{"formula": "FeTi2", "sg": "#139", "case": "(110) facet, d_slab = 12.5 Å", "xc": "rMS-RPBEl", "N(E) within ~0.2 eV of E_F [states/eV per atom]": 0.896}
{"formula": "AuGa", "sg": "#194", "case": "(11-20) facet, d_slab = 5.8 Å", "xc": "HSE06", "N(E) within ~0.2 eV of E_F [states/eV per atom]": 0.377}
{"formula": "Cr2HfN5Zr2", "sg": "#12", "case": "(001) facet, d_slab = 9.8 Å", "xc": "HSE06", "N(E) within ~0.2 eV of E_F [states/eV per atom]": 0.144, "spin polarisation in the vicinity of the Fermi level [%]": -9.86}
{"formula": "B2CY", "sg": "#55", "case": "(010) facet, d_slab = 10.2 Å", "xc": "PBEsol", "N(E) within ~0.2 eV of E_F [states/eV per atom]": 0.274}